Computed values

formula & symmetry & theory & volume [Å3/atom] \\
\hline
RuBa$_3$O$_5$ & #65 & r2SCAN meta-GGA & 16.7 \\